Calculated properties

formula & symmetry & case & functional & remark & density of electronic states g(E) within roughly 0.4 eV on either side of the Fermi level [states/eV per atom] \\
\hline
MgIn$_8$ intermetallic & I4/mmm & point defect Zn$_{Mg}$, sublattice concentration 1/4 & DFT-HSE06 & doubtful & 0.417 \\
Ca$_3$Au$_2$Ga$_7$ intermetallic & C2/m & neutral point defect Ca$_{i}$, cell size N$_{atoms}$ = 36 & DFT-r2SCAN & - & 0.313 \\